Calculated properties

PBEsol run on GaAl2BP4 in Pmm2, Si substituting for B, 1 in 4 (remark: doubtful) finished: substitution energy = -0.61 eV
PBE run on cubic In3La(111) in Pm-3m, 13.9 Å film finished: calculated bandgap = 0.00 eV [measured: bulk In3La (AuCu3 type, Pm-3m): band gap = 0 eV (a metal, no gap)]
r²SCAN run on rhombohedral germanium telluride(11-20), 10.6 Å film (remark: doubtful: it includes the strain energy of another functional's geometry) finished: surface formation energy = 0.34 J/m^2
revPBE+D3 run on In2GaAl3N6 in Cm, neutral N vacancy (next to 3 Al and 1 In), 36-atom cell (remark: doubtful) finished: M_tot per cell = 0.336 Bohr magnetons, maximum atom-resolved spin moment = 0.042 Bohr magnetons